amorphous InGaZnO4 (cooled at 3 K/ps), O atom (bonded to 3 In and 1 Ga; 3.05 Å from the defect) at an O vacancy (charge 0; the missing O was bonded to 1 In, 1 Ga and 2 Zn; nearest metals Zn at 1.7 Å, Ga at 1.8 Å, Zn at 2.3 Å, In at 2.4 Å and Zn at 2.9 Å)
functional: HSE06 on r²SCAN geometries
remark: such values missed their lab check; a learned potential made the glass
C_Q(¹⁷O): -1.94 MHz